First-principles data

r²SCAN+rVV10 run on a-SiO₂ slab with 4.1 surface OH per nm², reaction O-[C3H9Si]* + SiH(NMe2)3 → O-SiH(NMe2)2* + [C3H9Si]NMe2 (SiH(NMe2)3 = tris(dimethylamino)silane) at a full inhibitor layer of (dimethylamino)trimethylsilane (bound by SiMe3(NMe2) + H* → SiC3H9* + C2H7N; 2.8 per nm²), slab cell with a surface area of 1.45 nm² (remark: not checked against measurements; one patch of a glass that a learned potential made; the slab has a lower form) finished: ETS relative to the separated reactants = 2.10 eV, ETS − EIS, with the adsorbed state as initial state (IS) = 2.73 eV, energy change of reaction from isolated reactants to adsorbed products = 1.51 eV, ΔE_rxn (separated reactants → separated products) = -0.03 eV